compound	system	functional	remark	infrared intensity lost (per cell, as that of one line of the same height) [km/mol]
low-cristobalite SiO$_2$(101) (single-silanol coverage: 4.9 nm⁻²)	loss peak (mostly the symmetric C-H stretch of CH3 bonded to Si) in the infrared difference spectrum (after less before, reacting groups only, field normal to the surface, 20 cm-1 line width) of the step O-SiMe3* + InMe3 → O-InMe2* + SiMe4 (earlier: SiMe3(NMe2) binds at O-H and loses NMe2 as HNMe2), 1.6 nm² cell	r2SCAN+rVV10	not checked against measurements; the product may have lower forms	2.0